Calculated properties

compound  case  functional  remark  result
elementary step CCCH₂CH₂CH(O)CO* + * → CCCH₂CH₂CH(C)O* + O* on Ir(100)  -  r2SCAN+rVV10//rev-vdW-DF2  the same calculation in rev-vdW-DF2 missed its lab check  activation barrier from the adsorbed reactant 1.29 eV
dissociation of Rh(acac)(CO)₂* into Rh(CO)₂* and acac* on Rh(211) holding 4.5 Si adatoms per nm²  1.78 nm² cell, acac: acetylacetonate  rev-vdW-DF2  this method missed its lab check on clean surfaces' barriers; the saddle has no imaginary mode on a rigid slab; an earlier saddle may be higher  activation barrier from the adsorbed reactant 0.62 eV; energy of the transition state relative to the gas-phase reactant -2.96 eV; energy of the transition state less that on the clean surface, both relative to the gas 0.83 eV
reaction MoCp2Cl2* → Mo(cyclo[CCHCHCHCH])CpCl2* + H* on Mo(110) precovered with 3.4 C2H5 per nm²  1.75 nm² cell  optB88-vdW//rev-vdW-DF2  the same calculation in rev-vdW-DF2 missed its lab check on clean surfaces' barriers; an adsorbed state may be short-lived; it may split as it lands; further bonds break past the saddle  activation barrier from the adsorbed reactant 0.00 eV
the reaction CH3CH2CH3* → CH3CH2CH2* + H* on Al/Cu-terminated θ-CuAl2(101)  -  rev-vdW-DF2  this method missed its lab check  activation barrier from the adsorbed reactant 1.59 eV; energy of the transition state relative to the gas-phase reactant 1.31 eV